Relaxed structures from a DFT study of the reaction GeH4(g) + NH2* → NH(GeH3)* + H2(g) (exchange with a surface group; the two bonds swap partners) at a surface In atom on otherwise H-covered InN(0001)

They can include metastable forms and reference structures, such as a clean host or a free molecule. Learned potentials proposed many of the starting structures, and made any amorphous part.

A slab (B3F9GeH21In48N49), relaxed in r2SCAN+rVV10 with the first 45 atoms held:
131
Lattice="12.2549 0 0 -6.1275 10.6131 0 0 0 30" pbc="T T F"
F 3.507 1.156 6
F 9.5 2.459 6
F -0.753 3.46 6
F -2.62 4.693 6
F 3.373 5.997 6
F 5.375 6.998 6
F 3.507 8.231 6
F -2.754 9.535 6
F -0.753 10.536 6
B 4.085 0 6.457
B -2.042 3.538 6.457
B 4.085 7.075 6.457
H 10.213 0 6.987
H 1.021 1.769 6.987
H 7.149 1.769 6.987
H 4.085 3.538 6.987
H 1.021 5.307 6.987
H 7.149 5.307 6.987
H -2.043 7.075 6.987
H -5.106 8.844 6.987
H 1.021 8.844 6.987
N 4.085 0 7.997
N 10.213 0 7.997
N 1.021 1.769 7.997
N 7.149 1.769 7.997
N -2.042 3.538 7.997
N 4.085 3.538 7.997
N 1.021 5.307 7.997
N 7.149 5.307 7.997
N -2.043 7.075 7.997
N 4.085 7.075 7.997
N -5.106 8.844 7.997
N 1.021 8.844 7.997
In 2.042 0 8.685
In 8.17 0 8.685
In -1.021 1.769 8.685
In 5.106 1.769 8.685
In 2.042 3.538 8.685
In 8.17 3.538 8.685
In -1.021 5.307 8.685
In 5.106 5.307 8.685
In -4.085 7.075 8.685
In 2.042 7.075 8.685
In -1.021 8.844 8.685
In 5.106 8.844 8.685
N 5.106 1.772 10.849
N 11.234 1.762 10.847
N 2.044 3.538 10.828
N 8.166 3.535 10.848
N -1.021 5.31 10.846
N 5.109 5.302 10.844
N -4.087 7.078 10.826
N 2.037 7.077 10.841
N -1.017 8.844 10.848
N 5.108 8.85 10.842
N -4.087 10.609 10.848
N 2.044 10.612 10.828
In 1.022 1.768 11.542
In 7.148 1.763 11.547
In 1.023 5.309 11.544
In 7.15 5.309 11.545
In -2.046 7.078 11.542
In 4.085 7.078 11.543
In 4.085 0 11.56
In -2.041 3.535 11.553
In 4.084 3.54 11.553
In 1.025 8.845 11.553
In 7.144 8.842 11.553
In 4.083 10.609 11.555
N 4.086 0.002 13.749
N 1.025 1.772 13.689
N 7.149 1.753 13.696
N -2.039 3.533 13.738
N 4.076 3.546 13.705
N 1.028 5.308 13.688
N 7.157 5.319 13.69
N -2.053 7.082 13.688
N 4.084 7.08 13.71
N 1.034 8.849 13.7
N 7.142 8.834 13.7
N 4.074 10.602 13.703
In 11.25 1.731 14.391
In 5.121 1.801 14.4
In 2.03 3.541 14.428
In 8.136 3.535 14.38
In -1.005 5.34 14.381
In 5.121 5.308 14.392
In -4.083 7.079 14.445
In 2.033 7.075 14.413
In -0.997 8.815 14.395
In 5.108 8.851 14.425
In -4.122 10.607 14.394
In 2.043 10.61 14.46
N 8.138 3.523 16.546
N -1.011 5.343 16.549
N 5.15 5.304 16.544
N 8.168 0 16.584
N -0.999 1.729 16.566
N 5.122 1.804 16.591
N 2.019 3.539 16.552
N -4.075 7.084 16.566
N 2.017 7.069 16.565
N -0.997 8.814 16.566
N 5.115 8.86 16.584
N -4.125 10.609 16.567
In -2.038 3.535 16.877
In -2.046 10.607 16.902
In 4.082 7.071 17.094
In 4.066 3.578 17.279
In 7.171 1.75 17.416
In 1.033 1.786 17.388
In 1.025 5.297 17.384
In 7.182 5.323 17.365
In -2.062 7.077 17.401
In 7.152 8.818 17.402
In 1.04 8.852 17.403
In 4.064 10.604 17.407
H 10.24 0.014 19.14
H 1.084 1.805 19.126
H 7.146 1.811 19.145
H 7.2 5.249 19.095
H 0.925 5.322 19.117
H 3.965 6.715 19.075
H -2.016 7.078 19.131
H 1.024 8.815 19.136
H 7.144 8.842 19.136
N 3.839 3.884 19.357
H 2.913 3.542 19.609
Ge 4.07 5.477 20.163
H 5.478 5.711 20.673
H 2.967 5.826 21.151
